According to DFT-r2SCAN, Al3BO6 (Pnma) has an enthalpy of formation of -3.1 eV/atom.
At the r2SCANh level, KCu$_{15}$Zn$_{8}$Si$_{8}$Te$_{16}$S$_{16}$ (P1) (no spin) shows an enthalpy of formation of -0.5 eV/atom.
According to r2SCANh, Be$_{8}$Ge$_{8}$BiP$_{15}$ (P1) has an enthalpy of formation of -0.3 eV/atom.
According to r2SCAN+rVV10, BaPb$_{4}$Bi$_{5}$Cu$_{5}$O$_{10}$Se$_{5}$ (P4/n) has an enthalpy of formation of -1.0 eV/atom.